First-principles data

Formula	System	Method	Remark	Vertical level above valence band of GaAs (charge +2 to +1) [eV]	Relaxation energy after the vertical transition (charge +2 to +1) [eV]	Mass-weighted displacement ΔQ between the charge states (+2/+1) [amu^½ Å]
Ga on As's site near the interface of HfO2 on GaAs(110)	1.1 Å into the GaAs from interface 1, the upper (110) face of GaAs against HfO2, at a site bonded to 3 Ga + 1 Hf	HSE06	one site in one model; one charge is only metastable; this method missed its lab check; includes rebonding	0.46	0.75	5.8